formula & symmetry & functional & onset of direct absorption at 1 per μm [eV] & computed onset above band gap [eV] & onset of direct absorption at 10 per μm [eV] & direct absorption at 589 nm [per μm] & efficiency of an ideal solar cell 0.5 μm thick by direct absorption [%] \\
\hline
Cs$_{2}$MgCl$_{4}$ & Pnma & r²SCAN+rVV10 shifted to the HSE06 gap & 6.73 & 0.21 & 7.64 & 0.00 & 0.0 \\
ZnV$_{3}$O$_{8}$ & Iba2 & r²SCAN+U shifted to the HSE06 gap & 3.10 & 0.15 & 4.52 & 0.00 & 3.6 \\
NaLiTcF6 & P-31c & r²SCAN shifted to the HSE06 gap & 6.00 & 1.51 & 7.30 & 0.00 & 0.0 \\
Sr$_{5}$(BO$_{3}$)$_{3}$Cl & C222$_{1}$ & r²SCAN shifted to the HSE06 gap & 6.60 & 0.94 & 7.68 & 0.00 & 0.0 \\
C$_{17}$H$_{18}$O$_{4}$ & Cc & r²SCAN+rVV10 shifted to the HSE06 gap & 3.38 & 0.00 & 3.46 & 0.00 & 1.8 \\
KTlPb$_{2}$Br$_{6}$ & R3 & r²SCAN+rVV10 shifted to the HSE06 gap & 3.28 & 0.02 & 3.71 & 0.00 & 2.3 \\
K3Hg2SbO6 & C2/m & r²SCAN shifted to the HSE06 gap & 3.13 & 0.39 & 4.51 & 0.00 & 2.5 \\
Rb$_{3}$VO$_{3}$S & R3c & r²SCAN+rVV10 shifted to the HSE06 gap & 4.53 & 0.01 & 4.66 & 0.00 & 0.0 \\
BaZr(BO$_{3}$)$_{2}$ & R$\bar{3}$c & r²SCAN shifted to the HSE06 gap & 6.49 & 0.45 & 6.68 & 0.00 & 0.0 \\
K2NiWO2(PO4)2 & P41212 & r²SCAN+U shifted to the HSE06 gap & 4.42 & 0.06 & 4.82 & 0.00 & 0.0 \\
C$_{12}$H$_{17}$PS$_{3}$ & P2$_{1}$ & r²SCAN+rVV10 shifted to the HSE06 gap & 4.54 & 0.41 & 4.97 & 0.00 & 0.0 \\
NaTlHg2Cl8 & P-1 & r²SCAN+rVV10 shifted to the HSE06 gap & 3.17 & 0.33 & 3.47 & 0.00 & 2.7 \\